a CuInP2S6-type monolayer of AgBiP2Se6 in its polar form (the polar form is taken with its dipole pointing up, in an applied vertical field D/ε0, positive upward, atoms held fixed, steps are vacuum above minus below, without the applied field's own drop) was studied in LDA (remark: not checked against measurements), where its potential step ΔV under a vertical field of -2 V/nm equals -918.6 mV, its potential step ΔV under a vertical field of -1 V/nm equals -359.2 mV, its potential step ΔV under a vertical field of -0.4 V/nm equals -23.5 mV, its potential step ΔV under a vertical field of 0 V/nm equals 200.2 mV, its potential step ΔV under a vertical field of 0.4 V/nm equals 423.9 mV and its potential step ΔV under a vertical field of 1 V/nm equals 759.5 mV.